Simulation summary

1. hexagonal SiC (silicon carbide) [P6₃mc], 4H polytype, in biaxial tension in (0001), equal strains in the plane, free along its normal: r2SCAN strain normal to the plane (at 12% biaxial strain) -1.5 %, strain normal to the plane (at 14% biaxial strain) -1.7 %, strain normal to the plane (at 16% biaxial strain) -1.8 %, strain normal to the plane (at 18% biaxial strain) -2.0 %, strain normal to the plane (at 20% biaxial strain) -2.1 %, strain normal to the plane (at 22% biaxial strain) -2.2 %
2. cubic NiAl (nickel monoaluminide) [Pm3̄m], in shear on (110) along [001], other stresses relaxed: r2SCAN strain normal to the plane (at 1.4% shear strain) 0.0 %, strain normal to the plane (at 3.5% shear strain) 0.2 %, strain normal to the plane (at 7% shear strain) 0.9 %, strain normal to the plane (at 10.5% shear strain) 1.9 %, strain normal to the plane (at 14% shear strain) 3.2 %, strain normal to the plane (at 17.5% shear strain) 4.7 %